tetragonal BaTiO₃; HSEsol; calculated smallest direct gap 3.643 eV [lab value: smallest direct gap = 3.13 eV (tetragonal, single crystal, 298 K, from k^2 extrapolation, optical absorption edge)]